First-principles data

Formula; Space group; System; Theory; Remark; Work function [eV]; experimental value
Ti3CN2; P-3m1; (10-10)-oriented surface, 7.9 Å film; DFT-PBE; -; 3.90; -
Zr3CN; -; (0001) surface slab, about 10 Å thick, with B for the outermost C; DFT-PBE; -; 4.94; -
BaCo2As2; I4/mmm; (101) surface, 11.1 Å film; DFT-r2SCAN; doubtful; 3.89; -
CuAu-type PtNi; -; (1 1 0)-oriented surface, 7.6 Å film; DFT-PBEsol; -; 5.39; -
NbO2; P63/mmc; sheet, 3 layers; PBE+D3(BJ); -; 7.05; -
W2Si3Ge; Amm2; (0 1 0)-oriented surface, 9.1 Å film; DFT (LDA); -; 4.65; -
In3Ag5; P-3m1; (11-20)-oriented surface, 6.2 Å film; DFT-PBE; -; 4.04; -
ZrNBr; -; C substituting for N in a sheet, 1 in 8; DFT (LDA); -; 6.61; -
FeCo3; P4/mmm; (110) surface, 7.1 Å film; DFT-PBE; -; 4.53; -
divanadium nitride; I4_1/amd; (1 1 0)-oriented surface, 7.0 Å film; DFT-PBEsol; -; 3.65; -
calcium diantimonide; -; (010) surface slab, about 9 Å thick, with Eu for the outermost Ca; DFT-r2SCAN; -; 3.70; -
Cu2SrN2; P2/m; (1 1 0)-oriented surface, 5.0 Å film; DFT-PBEsol; -; 2.65; -
SnCu2Ag; Pmn2_1; (1 0 0)-oriented surface, 4.4 Å film; DFT-PBEsol; -; 4.64; -
MnZnSe2; P-3m1; (10-10) surface, 9.8 Å film; DFT-PBEsol; -; 4.99; -
PdNiZn2; Pmmm; (110) surface, 6.5 Å film; DFT-r2SCAN; -; 4.72; -
L10 iron palladium; -; (1 1 0)-oriented surface, 7.7 Å film; DFT-PBE; -; 4.54; -
Pb2Pd; I4/mcm; (1 0 1)-oriented surface, 4.4 Å film; DFT (LDA); -; 4.21; -
MgNi; Pm-3m; (1 1 0)-oriented surface, 8.5 Å film; DFT-PBE; -; 3.82; -
Ru2YSi2; I4/mmm; (1 0 0)-oriented surface, 4.1 Å film; DFT-PBE; -; 4.43; -
palladium ditelluride; Pa-3; (1 1 1)-oriented surface, 11.4 Å film; DFT-HSE06; -; 5.20; -
MoW2; I4/mmm; (0 0 1)-oriented surface, 14.2 Å film; DFT-PBEsol; -; 4.20; -
Al2RhRu; -; (110) surface slab, about 10 Å thick, with Ge for the outermost Al; DFT-PBEsol; -; 4.89; -
Mn2Fe3; -; (001) film, about 13 Å thick ({310} on the underlying cubic axes); DFT-PBEsol; -; 4.09; -
NbTaAsP; Imm2; (1 0 0)-oriented surface, 11.8 Å film; DFT-PBEsol; -; 4.75; -
YMnAl; P4/nmm; (100) surface, 6.3 Å film; DFT-PBEsol; -; 3.54; -
Nb2AsP; Imm2; (0 1 0)-oriented surface, 6.8 Å film; DFT-PBE; -; 4.31; -
MoW2Ta2; Fmm2; (0 1 0)-oriented surface, 6.8 Å film; DFT-PBE; -; 4.85; -
Rh; Fm-3m; (001) surface, 9.6 Å film; DFT-PBE; -; 5.08; Rh (fcc, Fm-3m): work function = 4.8 eV (photoelectric)
In2Na; P6/mmm; (10-11)-oriented surface, 13.8 Å film; DFT-PBE; -; 3.38; -
VTi5N6; C2/m; (1 0 0)-oriented surface, 12.6 Å film; DFT (LDA); -; 3.33; -
CoAl3; Pm-3m; (111) surface, 8.7 Å film; DFT-PBE; -; 4.27; -
NbTiO4; I-4m2; (1 0 0)-oriented surface, 5.9 Å film; DFT-PBE; -; 3.69; -